With r2SCAN+rVV10, we obtain for Sc-substituted wurtzite GaN (25% cation-site substitution) ((0001) film, +1% epitaxial strain, one Ga36Sc12N48 SQS supercell) (remark: not checked against measurements) a thickness-mode electromechanical coupling coefficient kt² of 10.2 %.

With HSE, we obtain for a Hf atom (bonded to 6 O at 1.98 to 2.16 Å; 1.9 Å into the amorphous HfO2 from the interface) in a stack of Ga-terminated GaAs(001) capped with HfO2 (remark: one small model of the interface) a ground-state Hf partial charge from intrinsic atomic orbitals of 1.55 e.

Calculations on the reaction SiH2Cl2(g) → SiHCl2* + H* (dissociative adsorption) at two neighbouring atoms of a step's edge (bare Si and bare Si) on otherwise H-terminated Si(001)-(2×1) with nonrebonded SB steps (cell cross-section 4.73 nm² parallel to the surface) with transition-state theory on HSE06-D3(BJ)//r2SCAN+rVV10 (remark: r2SCAN+rVV10 missed its lab check on barriers; a spin crossing wasn't calculated) yield a log₁₀ of the first-order rate constant for reaction from the adsorbed state, in s⁻¹, at 800 °C of 10.7 and a log₁₀ of the first-order rate constant for reaction from the adsorbed state, in s⁻¹, at 1000 °C of 10.9.

With r2SCAN+rVV10 with PBEsol's Born charges and ε∞, we obtain for perovskite BaTiO3 with 4 Hf for Ti in 8 formula units (one quasi-random cell, stress-free, space group Cc, pseudocubic axes a ≤ b ≤ c, single domain at 0 K and fixed strain) (remark: this method missed its lab check; the cell is polar, so this may be a frozen ferroelectric's response) a c-axis large-signal dielectric constant κ for a ±1 MV/cm field swing of 49.1, a change in c-axis polarization on applying 1 MV/cm along c with the stiffer polarity of 4.10 μC cm⁻², a dielectric energy density at 1 MV/cm along the stiffer of the ±c directions of 1.99 J/cm³, a change in c-axis polarization on applying 1 MV/cm along c with the softer polarity of 4.43 μC cm⁻² and a Wst at 1 MV/cm (field along the softer of ±c) of 2.21 J/cm³.